First-principles data

Q: What does transition-state theory on rev-vdW-DF2//r²SCAN+rVV10 (no better than guessing on published processes) give for the initial uptake of tetrakis(dimethylamido)hafnium after the inhibitor 1,2,4-triazole (100 Pa; a full layer wherever it stays) on uncovered W(110) vs. NH2/NH-terminated amorphous Si3N4 (4.3 and 4.3 per nm² respectively) (gas-phase precursor at a pressure of 10 Pa) (remark: this method missed its lab check on sticking probabilities; first steps on ideal surfaces, not a film's selectivity; one patch of a glass that a learned potential made; the slab has a lower form; this approach missed its lab check on selectivity; uptake on W(110) may be too high)?
A: The log10 of the ratio of the uptake rate on W(110) to that on Si3N4 at 150 °C is 3.5, the log10 of the ratio of the uptake rate on W(110) to that on Si3N4 at 250 °C is 3.4 and the log10 of the ratio of the uptake rate on W(110) to that on Si3N4 at 350 °C is 2.9.